Calculated properties

formula & case & theory & remark & result \\
\hline
amorphous-phase Ga$_{2}$O$_{3}$ & Ga atom (bonded to 4 O; 3.46 Å from the defect) at an O vacancy (charge 0; the missing O was bonded to 4 Ga; nearest metals Ga at 1.2 Å, Ga at 1.7 Å, Ga at 2.2 Å, Ga at 2.5 Å and Ga at 3.5 Å) & r²SCAN & such values missed their lab check; a learned potential made the glass; the sign means little, as η is near 1 & C_Q(⁷¹Ga) -8.6 MHz; EFG asymmetry parameter η 0.91 \\
amorphous ternary oxide containing indium and gallium in a mole ratio of 2 to 1 & Ga atom (bonded to 5 O; 3.98 Å from the defect) at an O vacancy (charge 0; the missing O was bonded to 3 In and 1 Ga; nearest metals In at 2.0 Å, In at 2.1 Å, In at 2.1 Å, Ga at 2.3 Å and Ga at 4.0 Å) & HSE06 on r2SCAN geometries & such values missed their lab check; a learned potential made the glass; it may ionize in a larger cell & C_Q(⁷¹Ga) 16.1 MHz \\
amorphous ternary oxide containing gallium and zinc in a mole ratio of 2 to 1 & Ga atom (bonded to 4 O; 3.77 Å from the defect) at an O vacancy (charge +2; the missing O was bonded to 2 Ga and 1 Zn; nearest metals Zn at 1.9 Å, Ga at 2.5 Å, Ga at 2.8 Å, Ga at 2.8 Å and Ga at 3.2 Å) & r²SCAN & such values missed their lab check; a learned potential made the glass & C_Q(⁷¹Ga) 11.2 MHz; EFG asymmetry parameter η 0.70 \\
amorphous In-Ga oxide (In:Ga = 1:2) & Ga atom (bonded to 4 O; to 5 O without the defect; 3.93 Å from the defect) at an O vacancy holding one H (charge -1; as H on metal; the missing O was bonded to 3 Ga; nearest metals Ga at 2.0 Å, Ga at 2.0 Å, Ga at 2.6 Å, In at 3.2 Å and Ga at 3.3 Å) & r²SCAN & such values missed their lab check; a learned potential made the glass; metals trap two of the electrons, and in HSE06 such forms are almost never as stable as charge +1 & C_Q(⁷¹Ga) -18.6 MHz; EFG asymmetry parameter η 0.15 \\
amorphous indium gallium zinc oxide with an atomic ratio of In:Ga:Zn = 3:1:1 & Ga atom (bonded to 4 O at 1.81 to 1.89 Å), sample 5, generated by quenching, no defect introduced & r2SCAN with semicore states & such values missed their lab check; a learned potential made the glass; the sign means little, as η is near 1 & C_Q(⁷¹Ga) 15.3 MHz \\
amorphous In-Ga-Zn oxide (In:Ga:Zn = 2:3:1) & Ga atom (bonded to 4 O; 3.22 Å from the defect) at an O vacancy holding two H (charge 0; as two H on metals; the missing O was bonded to 1 In and 2 Ga; nearest metals Ga at 2.0 Å, In at 2.1 Å, Ga at 2.5 Å, In at 3.0 Å and Ga at 3.4 Å) & r²SCAN & such values missed their lab check; a learned potential made the glass & C_Q(⁷¹Ga) -19.8 MHz; EFG asymmetry parameter η 0.62 \\
amorphous ternary oxide containing indium and gallium in a mole ratio of 3 to 1 & Ga atom (bonded to 4 O; 3.29 Å from the defect) at an O vacancy with one H 2.6 Å away (charge -1; as H on metal; the missing O was bonded to 3 In; the metals nearest to the vacant site are In at 1.6 Å, In at 2.2 Å, In at 2.5 Å, In at 2.8 Å and Ga at 3.0 Å) & HSE06 on r2SCAN geometries & such values missed their lab check; a learned potential made the glass; it may ionize in a larger cell; metals trap two of the electrons, and in HSE06 such forms are almost never as stable as charge +1 & C_Q(⁷¹Ga) 17.8 MHz \\
amorphous indium gallium zinc oxide with an atomic ratio of In:Ga:Zn = 1:4:1 & Ga atom (bonded to 4 O; 2.40 Å from the defect) at an O vacancy holding two H (charge 0; as two H on metals; the missing O was bonded to 1 In, 1 Ga and 1 Zn; nearest metals Ga at 1.7 Å, Zn at 2.1 Å, In at 2.3 Å, Ga at 3.3 Å and Ga at 3.7 Å) & r²SCAN & such values missed their lab check; a learned potential made the glass & C_Q(⁷¹Ga) 11.7 MHz; EFG asymmetry parameter η 0.09 \\